* Tl2CuAgS4 in I-42m, +3.6% equibiaxial strain in (001): r²SCAN (remark: without LO-TO splitting) highest zone-center phonon frequency 280 cm-1
* InAgSO5 in C2/c: r²SCAN (remark: without LO-TO splitting) highest zone-center phonon frequency 1093 cm-1
* ordered InAs0.25P0.75 in Pm-3m, ε_[110] = +1%, uniaxial: r²SCAN (remark: without LO-TO splitting) highest zone-center phonon frequency 247 cm-1
* Ca4NaB3N6 in Im-3m: PBEsol (remark: without LO-TO splitting) highest zone-center phonon frequency 1757 cm-1
* TaCo2Ga in Fm-3m, -1.2% biaxial strain in the (001) plane: PBEsol (remark: without LO-TO splitting) highest zone-center phonon frequency 223 cm-1
* NbNi2In in P4/mmm: PBEsol (remark: without LO-TO splitting) highest zone-center phonon frequency 250 cm-1
* Ag3Ni2Zr in P6/mmm, lattice fixed to that of ZrNi2Zn3: PBEsol (remark: without LO-TO splitting) highest zone-center phonon frequency 451 cm-1
* AlGa3N2Sb2 in Cmm2: r²SCAN (remark: without LO-TO splitting) highest zone-center phonon frequency 669 cm-1
* AlGeP in P3m1: LDA (remark: without LO-TO splitting) highest zone-center phonon frequency 443 cm-1
* ZrAg3KSe4 in P-43m, ε_[110] = -0.8%, uniaxial: HSE06 (remark: without LO-TO splitting) highest zone-center phonon frequency 284 cm-1
* Ca3Al2S6 in R3: PET-OMAD-S (machine-learned potential) (remark: without LO-TO splitting) highest zone-center phonon frequency 486 cm-1
* monoclinic RuP4: PET-OMAD-S (machine-learned potential) (remark: without LO-TO splitting) highest zone-center phonon frequency 498 cm-1